DFT results

Q: What does r2SCAN meta-GGA give for ZrSi2(010)/Si(001) contact with Ga dopant atoms on interfacial Si sites (1.69×10¹⁴ per cm²) (remark: a lone dopant may differ; an idealized interface; this method failed its lab check)?
A: The electron Schottky barrier height is 0.28 eV and the hole Schottky barrier height is 0.50 eV.

Q: What does r2SCAN+rVV10 with HSE06 band edges give for the tetragonal Pd4S(100)/tetragonal AlGaAs2(112) [zincblende (110)] interface (remark: this method failed a lab check: a barrier's change between two metals on one substrate)?
A: The Schottky barrier Φn is 1.00 eV and the Schottky barrier Φp is 0.75 eV.

Task: estimate the r2SCAN with HSE06 band edges result for Lu3Si5 on c-BN(110) (remark: this method failed its lab check).
Answer: Schottky barrier Φn 2.45 eV and Schottky barrier Φp 3.33 eV

Q: What does r2SCAN+rVV10 with HSE06 band edges give for CuZn(110) on Al2O3(01−12) (corundum structure)?
A: The Schottky barrier Φn is 4.02 eV.

Task: estimate the r2SCAN with HSE06 band edges result for Zr3Au on AlGaN2(0001) (remark: this method failed its lab check).
Answer: Schottky barrier Φn 0.49 eV and Schottky barrier Φp 3.69 eV

Task: estimate the r2SCAN with hybrid band edges result for the 4H-SiC–a-Si0.8Al0.2O0.76N0.76 interface (remark: a learned potential made the glass; this method failed a lab check: barrier for electrons).
Answer: conduction band offset (barrier for electrons) 1.937 eV

Q: What does r2SCAN with HSE06 band edges give for Ta2B on F-terminated diamond(111) (remark: this method failed its lab check)?
A: The Schottky barrier Φn is 0.26 eV and the Schottky barrier Φp is 5.04 eV.

In experiments on Al on SiC (3C), the Schottky barrier for electrons is 0.16 eV (n-type, as-deposited contact). In experiments on Al on SiC (6H), the Schottky barrier for holes is 1.36 eV (p-type, photoresponse).
Q: What does r2SCAN with HSE06 band edges give for Al on 3C-SiC(110) (remark: this method failed its lab check)?
A: The Schottky barrier Φn is 0.81 eV and the Schottky barrier Φp is 1.41 eV.

Q: What does r2SCAN+rVV10 with HSE06 band edges give for P63/mmc Cr2AlC(0001) on P63/mmc BaAgP(10-10) (remark: this method failed a lab check: a barrier's change between two metals on one substrate)?
A: The Schottky barrier Φn is 0.60 eV and the Schottky barrier Φp is 0.13 eV.

Task: estimate the r2SCAN with HSE06 band edges result for CrB on CdZnTe2(110) (remark: this method failed its lab check).
Answer: Schottky barrier Φn 0.46 eV and Schottky barrier Φp 1.02 eV

Q: What does r2SCAN+rVV10 with HSE06 band edges give for the trigonal Sc2C(01-11)/cubic TbNiSb(110) interface (remark: this method failed a lab check: a barrier's change between two metals on one substrate; 4f levels left out)?
A: The Schottky barrier Φn is 0.18 eV and the Schottky barrier Φp is 0.26 eV.

Task: estimate the r2SCAN with hybrid band edges result for the GaN–a-Hf0.7P0.3O2.15 interface (remark: a learned potential made the glass; this method failed a lab check: barrier for electrons).
Answer: conduction band offset (barrier for electrons) 2.552 eV